[r²SCAN+rVV10] Zn2GeTe4 in I-42m: net magnetization = 0.0 μB per atom
[r²SCAN+U] rhombohedral La₂MgMnO₆ in #148: net magnetization = 0.0 μB per atom
[r2SCAN] tetragonal YHf₂Ru₃ in #123: net magnetization = 0.0 μB per atom
[r2SCAN] hexagonal Sc₃AlN₂ in #194: net magnetization = 0.0 μB per atom